Calculated properties

Compound & Symmetry & Case & Functional & ΔE_rxn for hydrolytic decomposition yielding NH3 [eV per H₂O] \\
\hline
zinc silicon nitride & P-42c & anion: N & HSE & -0.78 \\